Computed values

orthorhombic Mg2ZnS2Se (110) surface [Cmc21], slab thickness = 6.0 Å by hybrid DFT (HSE06) => E_vac − E_CBM 2.93 eV
LaBrI2, S atom occupying a Br lattice site in a sheet, sublattice concentration 1/8 by SCAN+rVV10 => E_vac − E_CBM 5.73 eV
trigonal ordered Ga0.5Al0.5Se0.5S0.5 [P-3m1], 2D slab, 4-layer by HSE06+D3 => E_vac − E_CBM 4.22 eV
monoclinic K2HgSeTe (010) surface [P21/m], slab thickness = 9.1 Å by DFT-PBEsol => E_vac − E_CBM 2.88 eV